DFT results

formula & symmetry & case & theory & result \\
\hline
sodium tetraselenophosphate & #114 & - & r2SCAN+rVV10 & net magnetic moment 0.00 μB/atom \\
Mg2Ni4Cr3Mo3O24 & #38 & (001)-oriented surface & r²SCAN & surface energy 0.78 J/m2 \\
Ba2CuO3 & #63 & - & r2SCAN+U with independent particles and r2SCAN+U's gap, where absorption reaches 1 per μm & photon energy at which absorption reaches 1 per μm 1.60 eV \\
Cr2SiO5 & #141 & - & r²SCAN & bulk modulus 211 GPa \\
Bi2Si2O7 & #227 & - & HSE06 & electronic permittivity 4.99; lowest optical vibration at Γ -67 cm⁻¹; highest vibration at Γ, with the longitudinal shift 726 cm⁻¹ \\
Cs6O & #227 & wavelength: 633, thickness: 10 & r2SCAN, for the best-conducting or the mean polarisation & energy of the lowest plasmon for the best-conducting or the mean polarisation 1.95 eV \\
AlGeP & P3m1 & - & r²SCAN & density 3.38 g/cm³; energy above competing phases 63 meV/atom; cohesive energy 4.05 eV/atom \\
Sr3PbO4 & #217 & - & r²SCAN & formation energy -2.54 eV/atom \\